formula, symmetry, case, theory, remark, result
tungsten digermanide, I4/mmm, "(101)-oriented surface, film thickness 9.3 Å", optB86b-vdW, -, D(E) averaged from about 0.2 eV below to about 0.2 eV above EF 0.414 states/eV per atom
NiCoGeSi, Pmc21, "(010)-oriented surface, film thickness 17.8 Å", DFT (r2SCAN), -, D(E) averaged from about 0.2 eV below to about 0.2 eV above EF 0.347 states/eV per atom
Ga2O3, -, "(0001) film, about 9 Å thick, with Al for the outermost Ga", DFT (PBE), -, E_vac − E_VBM 6.8 eV
NaCl-type lutetium(III) nitride, -, "(001)-oriented surface, film thickness 7.1 Å", WC, doubtful: it includes the strain energy of another functional's geometry, surface energy 1.3 J m-2